Simulation summary

| Compound | Theory | Remark | Result |
|---|---|---|---|
| orthorhombic CaTiO₃(100) covered by hexagonal Nb₃Te₄(101̄0) | r²SCAN+rVV10 | this method failed a lab check: work of separation | work of separation 1.32 J m-2 |
| cubic FeNi₃(111) covered by hexagonal TaSi₂(0001) | r²SCAN+rVV10 | - | work of separation 4.74 J m-2; minimum interfacial distance 2.28 Å; work function difference (TaSi₂ minus FeNi₃) -0.80 eV |
| orthorhombic LaCrO₃(110) covered by hexagonal AlN(112̄0) | r²SCAN+rVV10 | - | work of separation 2.18 J m-2; minimum interfacial distance 1.79 Å; interface dipole potential step ΔV 1.56 eV |
| Fm-3m Pd(100) on Ia-3 Sc2O3(110) | r²SCAN+rVV10 | this method failed a lab check: work of separation | work of separation 1.46 J m-2 |
| Fd-3m CoCr2O4(110) on Cmcm Sr2Ta2O7(010) | r²SCAN+rVV10 | - | work of separation 1.26 J m-2; minimum interfacial distance 2.02 Å; interface dipole potential step ΔV 1.34 eV |
| Pnma NiSi(111) on P63/mmc InGaO3(10-10) | r²SCAN+rVV10 | this method failed a lab check: work of separation | work of separation 1.85 J m-2 |
| cubic Dy₂O₃(110) covered by cubic SrO(100) | r²SCAN+rVV10 | - | work of separation 0.79 J m-2; minimum interfacial distance 2.26 Å; interface dipole potential step ΔV -0.40 eV |
| interface between NiAl(110) and β-gallia-type Ga₂O₃(010) | r²SCAN+rVV10 | this method failed its lab check | work of separation 2.86 J m-2; adhesion energy Wad (capped at twice the metal's surface energy) 2.86 J m-2; θc 64 ° |